Simulation summary

crystal  space group  case  functional  remark  result
gas-phase ligand exchange MoOCl3 + Al(N(CH3)2)3 → MoO(N(CH3)2)Cl2 + Al(N(CH3)2)2Cl  -  -  PW6B95-D3(BJ)//ωB97X-D3(BJ)  not checked against measurements  ΔH$_{rxn}$ at 298 K -83.8 kJ mol⁻¹
atomic B on the Ir(100) surface  -  1.7 B atoms/nm², most stable site  r²SCAN+rVV10 on rescaled rev-vdW-DF2 geometries  the same calculation in rev-vdW-DF2 missed its lab check on pure metals; the real surface reconstructs, unlike this one  adsorption energy of B relative to gas-phase BH$_3$ − 3/2 H$_2$ (negative = exothermic) -2.63 eV
perovskite SrTiO3 with 1 Bi for Sr and 1 Na for Sr in 8 formula units  -  lowest arrangement found, stress-free, space group Pmm2, pseudocubic axes a ≤ b ≤ c  DFT (LDA)  not checked against measurements; functionals give different space groups; the cell is polar, so this may be a frozen ferroelectric's response; omits the quantum motion that keeps real SrTiO3 non-polar; includes local shifts around the defects  ionic polarisation (point-charge model, formal valences) 18.3 μC/cm²
non-crystalline In-Zn oxide of metal composition In:Zn = 1:2  -  O atom (bonded to 2 In and 2 Zn; 3.29 Å from the defect) at an O vacancy holding one H (charge +1; as H on metal; the missing O was bonded to 4 Zn; nearest metals Zn at 1.8 Å, Zn at 1.8 Å, Zn at 2.0 Å, Zn at 2.4 Å and Zn at 3.1 Å)  DFT-r2SCAN  such values missed their lab check; a learned potential made the glass  ¹⁷O NMR quadrupolar coupling parameter C_Q 1.35 MHz; asymmetry η$_Q$ of the quadrupole coupling tensor 0.89
ligand redistribution WH$_2$Cl$_4$(g) + BH$_3$(g) → WH$_3$Cl$_3$(g) + BH$_2$Cl(g)  -  -  CCSD(T)//ωB97X-D3(BJ)  not checked against measurements  ΔH$_{rxn}$ at 298 K -58.2 kJ mol⁻¹
the aqueous cleavage of the Si-Si bond of SiH2F-SiH3 (a cluster model of silicon) by HF with H3O⁺  -  3 further explicit waters, etchant at 1 mol/L, its parts already together, associative path  DLPNO-CCSD(T)/CBS//B3LYP-D4 plus ωB97M-V/SMD solvation  this method missed its lab check  ΔG‡ at 25 °C (maximum rise in G from the reactants or any prior minimum) 125.4 kJ mol⁻¹; log₁₀(k$_{TST}$/s⁻¹) per bond (25 °C, [preassociated etchant] = 1 M) -9.2
Ni$_2$Si  Pnma, orthorhombic  diffusion of interstitial Co, c > a > b  RPBE on r²SCAN geometries  not checked against measurements  diffusion barrier along [010] 0.41 eV; migration barrier in all three dimensions 0.52 eV; transition-state solution energy of Co, highest saddle, vs. elemental bulk Co 3.40 eV; true interstitial energy above the ground-state configuration on a host lattice site 0.22 eV; interstitial migration energy E$_m$ along a path that never takes a substitutional site 0.45 eV
wurtzite AlN  -  Zn–vacancy complex ($\mathrm{Zn_{Al}}$–$\mathrm{V_{N}}$), charge -1, spin 1/2, about Cs symmetry, nucleus: N with 4 Al at 1.88 to 1.90 Å, 3.72 Å from the atom with the most spin, mean of 2 alike  r²SCAN on HSE06 geometries  -  ¹⁴N nuclear quadrupole coupling constant -0.20 MHz; local spin population from Voronoi analysis 0.032 electrons
zinc-blende GaP  -  diffusion of interstitial Ge, path: the lowest for long-range travel, charge +2  DFT-PBEsol  not checked against measurements  migration energy 1.32 eV
clean Cu(111)  -  surface Cu atom (bonded to 9 Cu, and to O of the adsorbate; 0.1 Å above the adsorbate-free surface's top heavy atom) beside intact adsorbed Si(OEt)4, 0.67 nm⁻² coverage  r²SCAN+rVV10  -  lower end of the Cu–Cu bond-length range 2.52 Å; length of the longest copper–copper bond 2.57 Å; copper–oxygen bond distance to the adsorbate 2.35 Å
non-crystalline In-Ga oxide of metal composition In:Ga = 1:5  -  O atom (bonded to 1 In and 2 Ga; 2.97 Å from the defect) at an O vacancy (charge 0; the missing O was bonded to 1 In and 2 Ga; nearest metals Ga at 1.5 Å, Ga at 1.7 Å, In at 2.2 Å, Ga at 3.5 Å and Ga at 3.6 Å)  DFT-r2SCAN  such values missed their lab check; a learned potential made the glass  ¹⁷O NMR quadrupolar coupling parameter C_Q 4.97 MHz; asymmetry η$_Q$ of the quadrupole coupling tensor 0.59
beta-Ga2O3  C2/m  Hf on Ga's site next to Mg on Ga's site, charge +1, spin 1/2, on the Ga site with 6 O at a mean 2.00 Å and the Ga site with 6 O at a mean 2.00 Å, about C1 symmetry, nucleus: O with 3 Ga at 1.84 to 1.96 Å, 3.03 Å from the atom with the most spin  DD-PBE0 on HSE06 geometries  -  ¹⁷O A$_{iso}$ -4.13 MHz; ¹⁷O dipolar hyperfine coupling T (A∥ = a$_{iso}$ + 2T) -3.94 MHz; eQV_zz/h at the ¹⁷O nucleus 4.72 MHz; local spin population from Voronoi analysis 0.020 electrons
ordered Si$_{0.5}$Ge$_{0.5}$  F-43m, cubic  lattice Si atom given an initial recoil energy, PKA coordinated by 4 Ge, 144-atom supercell, 0 K, recoil direction [-1 0.15 0.55], 46° from the direction to a bonded neighbor, impact parameter 1.1 Å with the Ge atom 4.5 Å ahead, single trajectory, PKA energy 29.7 eV  RPBE on r²SCAN geometries  not checked against measurements  stored defect energy after relaxation 2.59 eV
Al$_3$Ni$_2$  P-3m1, trigonal  D5₁₃ structure, uniaxial tension along [0001], all other stress components relaxed  RPBE  -  true tensile stress at 1% strain 2.39 GPa; true tensile stress at 2.5% strain 5.65 GPa; true tensile stress at 5% strain 10.0 GPa; true tensile stress at 7.5% strain 13.3 GPa; true tensile stress at 10% strain 15.8 GPa; true tensile stress at 12.5% strain 17.7 GPa
(-111)-oriented monoclinic ZrO$_2$ after surface hydroxylation (4.5 × 10¹⁴ OH/cm² in bridging sites)  -  C atom (bonded to 2 H, C and Ga; C-C 1.53 Å, C-Ga 1.98 Å; one of 2 alike) of intact adsorbed GaEt3, 0.75 nm⁻² coverage  r²SCAN+rVV10  a bond of the surface opens  smallest bond length d(C–H) 1.09 Å; longest C–H bond 1.10 Å; Δz above the uppermost heavy atom of the adsorbate-free surface 3.8 Å
the aqueous cleavage of the Hf-O bond of Hf(OH)3-OHf(OH)3 (a cluster model of HfO2) by F⁻  -  2 further explicit waters, etchant at 1 mol/L, a path on which the metal first binds the new group  LC-ωPBE-D3(BJ)/SMD//B3LYP-D4  this method missed its lab check; the change with temperature is unreliable; the metal has fewer neighbors than in many solids, so may react far more easily than its film; the metal may hold too few waters; ωB97M-V's barriers on metals are below measured ones; forms with a further bridge, which can be much lower, were left out  log10 of the Eyring rate constant per bond (s⁻¹) at 80 °C and 1 M etchant 4.5
single adatom of Cu on Al(111) with one quarter of its top-layer sites taken by Ag  -  -  transition-state theory on r²SCAN+rVV10  not checked against measurements; the added element's arrangement is assumed  rate constant k$_{hop}$(25 °C) per path, easiest direction 6.4e+07 s⁻¹; rate constant k$_{hop}$(100 °C) per path, easiest direction 5.5e+08 s⁻¹; rate constant k$_{hop}$(250 °C) per path, easiest direction 6.3e+09 s⁻¹; rate constant k$_{hop}$(400 °C) per path, easiest direction 2.4e+10 s⁻¹
alpha-quartz GeO$_2$  -  Y–Y complex ($\mathrm{Y_{Ge}}$–$\mathrm{Y_{Ge}}$), ground-state configuration in each charge state  DFT-r2SCAN  depends on the cell's size; not checked against measurements  lowest eigenvalue of the elastic dipole tensor in charge state 0 (positive for lattice expansion) -0.4 eV; intermediate principal elastic dipole component, charge 0 (sign convention: positive = expansive) 6.0 eV; maximum eigenvalue of the elastic dipole tensor P$_{ij}$ for q = 0 (positive = expansive) 10.8 eV
gaseous Ta(CH3)2(NH2)Cl2  -  -  ωB97X-D3(BJ)  -  dipole moment 0.99 D
CH$_2$ adsorbed on a MnP-type RhSi(011) slab (axes b < a < c), Si-terminated and precovered with 12.6 Si per nm²  -  slab cell with a surface area of 1.58 nm²  rev-vdW-DF2  this method missed its lab check on clean surfaces; the search may have missed a lower arrangement of the layer  formation energy ΔE$_f$ with respect to gaseous CH$_4$ and H$_2$ 0.18 eV; change in E$_{ads}$ with respect to the pristine surface (positive = less strongly bound) -0.73 eV
initially bare amorphous InGaZnO$_4$, then with 6.0 HBr per nm² added  -  recoil ejection of Br from the surface, outermost Br atom with 1 Br-Zn bond to the surface, 4.982 eV recoil along the outward surface normal, 1.16 nm² cell, 0 K, single trajectory  r²SCAN molecular dynamics  a learned potential made the glass  potential energy gained by the system at time 14.8 fs 0.60 eV; potential energy gained by the system at time 31.3 fs 1.50 eV; potential energy gained by the system at time 50.8 fs 2.31 eV; potential energy gained by the system at time 73.3 fs 2.95 eV; potential energy gained by the system at time 100.3 fs 3.44 eV; potential energy gained by the system at time 131.8 fs 3.69 eV
Nb  Im-3m, cubic  Ir solute  PBEsol on r²SCAN geometries  the same calculation in r2SCAN missed its lab check on differences between solutes  activation energy for vacancy-mediated diffusion at equilibrium, referenced to the most stable site 4.57 eV
the gas-phase ligand exchange TaBr5 + GeH4 → TaHBr4 + GeH3Br  -  -  ωB97X-D3(BJ)  -  Ta–H internuclear separation for the new bond in the first-listed product 1.72 Å; BO_Mayer(Ta–H) of the new bond in product 1 0.95; Hirshfeld stockholder charge on the first product's tantalum atom 0.47 e; new Ge–Br bond length in the second product 2.30 Å; second-product Mayer bond order for the newly created Ge–Br bond 1.01; Hirshfeld (stockholder) charge on the second product's Ge atom 0.30 e
corundum (Al$_2$O$_3$)  -  substitutional As impurity at the Al site ($\mathrm{As_{Al}}$), charge state +2  HSE06 (partly with r²SCAN force constants) + T-matrix  not checked against measurements; the defect's scattering is probably a little low; a charged defect's resonance can depend on the cell's size  ν$_{res}$, lowest resonant scattering frequency of phonons, sharp or broad, from phase shifts 11 THz